Within r2SCAN, monoclinic InTaO4 is found to have a mean distance from the In site to its 8 nearest neighbours of 2.439 Å.